Computed values

| Formula | Space group | Theory | Bulk modulus B_0 [GPa] |
|---|---|---|---|
| CaPdAgSi₂ | #119 | PET-OMat-S (machine-learned potential) | 92 |